Pd at the Σ11 (332)[1-10] STGB in bcc Mo, A = 0.93 nm² per solute by RPBE (remark: only its sign in r2SCAN was checked against measurements) => solute-induced change in the work of separation per solute atom in the Rice-Wang model, lowest-energy site on either fracture surface (negative = embrittling) -0.48 eV
Na solute at the Σ5(310)[001] STGB in fcc Cu, A = 0.81 nm² per solute by r2SCAN (remark: only its sign was checked against measurements) => ΔW<sub>sep</sub> per solute atom (Rice-Wang), as-cleaved solute site, negative for embrittlement -0.92 eV, ΔW<sub>sep</sub> (solute at its as-cleaved surface site) -0.18 J m⁻²